Task: estimate the r2SCAN molecular dynamics result for the recoil ejection of Al(OH) from the surface of hydroxylated α-Al2O3(1-102), with 4.1 terminal OH and 4.1 bridging OH per nm² (individual trajectory after a 20.88 eV surface-normal kick toward the vacuum on Al(OH) as a whole, linked to the slab by 5 Al–O bonds, its Al located 2.26 Å below the uppermost atom, 1.22 nm² cell at 0 K).
Answer: normal kinetic energy of Al(OH) at 53.32 fs 4.25 eV, normal kinetic energy of Al(OH) at 65.32 fs 3.34 eV, normal kinetic energy of Al(OH) at 80.32 fs 2.63 eV and normal kinetic energy of Al(OH) at 95.32 fs 2.35 eV